DFT results

formula; case; method; remark; result
O vacancy near the amorphous La2O3/amorphous SiO2 interface; 1.5 Å into the amorphous La2O3 from interface 2, at a site bonded to 4 La; r2SCAN; "one site in one model; a metastable level in HSE06; the glass itself may hold the carrier; a lower electronic state wasn't relaxed; a nearby site is lower; a lower state of another sort isn't counted; not converged with the cell's size; a lower structure may be missing; the same calculation in HSE06 missed its lab check"; defect level (+2/0) above EV of a-La2O3 2.76 eV
an O vacancy with added H near the interface of amorphous La2O3 on amorphous HfO2; 0.5 Å into the amorphous HfO2 from interface 1; HSE06; "one site in one model; a metastable level; the glass itself may hold the carrier; this method missed its lab check"; "defect level (+1/0) above EV of a-La2O3 4.34 eV; defect level (0/-1) above EV of a-La2O3 4.15 eV"